DFT results

WRuN [P4/nmm] / DFT (LDA) / E$_{f}$: -0.29 eV per atom
NaNSe$_{3}$ [R$\bar{3}$c] / DFT (r2SCAN) (remark: doubtful: it includes the strain energy of another functional's geometry) / E$_{f}$: 0.19 eV per atom
Zr$_{3}$TaC$_{4}$ [Pm$\bar{3}$m] / DFT (PBE) / E$_{f}$: -0.89 eV per atom
TaHfC2 [R-3m] / LAK (remark: doubtful: it includes the strain energy of another functional's geometry) / E$_{f}$: -0.91 eV per atom
AlB2N2P [P3m1] / DFT (PBE) / E$_{f}$: -0.59 eV per atom
K$_{2}$MgI$_{4}$ [I4/mmm] / DFT (PBEsol) / E$_{f}$: -1.42 eV per atom
lead sulphide (PbS) [P4$_{2}$/mmc] / DFT (r2SCAN) / E$_{f}$: -0.23 eV per atom [experiment: PbS (Fm-3m): formation enthalpy = -100.4 kJ/mol (298 K)]
InGaNAs [P3m1] / DFT (LDA) / E$_{f}$: 0.09 eV per atom
TaVC2 [P-6m2] / DFT (r2SCAN) / E$_{f}$: -0.51 eV per atom
MgAgBi [F$\bar{4}$3m] / PET-OMAD-S (machine-learned potential) / E$_{f}$: -0.15 eV per atom
TiNb$_{2}$B$_{6}$ [R$\bar{3}$m] / PET-OMAD-S (machine-learned potential) / E$_{f}$: -0.91 eV per atom
dihafnium silicide (Hf$_{2}$Si) [I4/mcm] / PET-OMAD-S (machine-learned potential) / E$_{f}$: -0.80 eV per atom [experiment: formation enthalpy = -190 kJ/mol (298 K)]
HfTi$_{2}$C$_{3}$ [I4/mmm] / DFT (PBEsol) / E$_{f}$: -0.90 eV per atom
copper vanadium selenide (Cu$_{3}$VSe$_{4}$) [I$\bar{4}$3m] / DFT (PBEsol) / E$_{f}$: 0.00 eV per atom
RbCaAs [P4/nmm] / PET-MAD-S 1.6 (machine-learned potential) / E$_{f}$: -1.05 eV per atom
GaInSb2 [C222] / DFT (PBEsol) / E$_{f}$: 0.00 eV per atom
HfSiC$_{2}$ [P$\bar{4}$m2] / DFT (r2SCAN) (remark: doubtful) / E$_{f}$: -0.14 eV per atom
CoNi$_{3}$Al$_{4}$ [Im$\bar{3}$m] / DFT (PBE) (remark: doubtful: it includes the strain energy of another functional's geometry) / E$_{f}$: -0.62 eV per atom
CdHgSeTe [R3m] / PET-OMAD-S (machine-learned potential) / E$_{f}$: -0.31 eV per atom
B2 TaMo / MS2 / E$_{f}$: -0.19 eV per atom
Li$_{2}$CP$_{2}$ [I4/mmm] / DFT (LDA) / E$_{f}$: 0.06 eV per atom
VNbCS [R3m] / DFT (PBEsol) / E$_{f}$: -0.82 eV per atom
HfMoCN [P3m1] / DFT (r2SCAN) / E$_{f}$: -0.70 eV per atom
W$_{2}$NbCN$_{2}$ [P3m1] / optB86b-vdW / E$_{f}$: -0.59 eV per atom